Computed values

Calculations on Cs3RbAuI2Cl (No. 6) with r²SCAN yield an average distance from Rb to its 6 nearest neighbors of 3.621 Å and an average distance from Cs to its 6 nearest neighbors of 3.712 Å.